Calculated properties

MnF3 (C2221), element: Li; the filling of voids (a learned potential's choice of filling); incorporated Li content x (atoms/f.u.) 0.5
Cr2NiO7 (#4), element: Li; the filling of voids (a learned potential's choice of filling); incorporated Li content x (atoms/f.u.) 1